DFT results

AsNO (space group I2₁2₁2₁, no. 24), lattice fixed to that of PNO; HSE06 hybrid DFT; theoretical E_g (direct) 5.012 eV
Sr2Pd2Mn2Si3Ge (space group C2); HSE06 hybrid DFT (remark: doubtful); atomic volume 19.3 Å³/atom
InS (space group C2/m, no. 12); r2SCAN+D3(BJ); theoretical bandgap 1.18 eV; vs measured: InS (orthorhombic, Pnnm): band gap 2.07 eV (4.2 K)
elpasolite Cs₂AgBiBr₆, at 1 GPa; DFT (PBEsol); bulk elastic modulus 32 GPa; vs measured: Cs2AgBiBr6 (Fm-3m) at ambient pressure: bulk modulus 27.3 GPa